Simulation summary

GaEt3 adsorbed on bare θ-TaN(0001), ending in Ta, coverage 1.12 per nm², intact by r2SCAN+rVV10 (remark: the surface is metastable, as it has a lower form; at best metastable, as a reacted form is lower in r2SCAN+rVV10) => shortest Ga-Ta bond length between adsorbate and surface 2.72 Å, shortest C-Ta bond length between adsorbate and surface 2.35 Å, shortest H-Ta bond length between adsorbate and surface 2.00 Å, largest change in Ga-C bond length on adsorption 0.240 Å, largest change in C-H bond length on adsorption 0.098 Å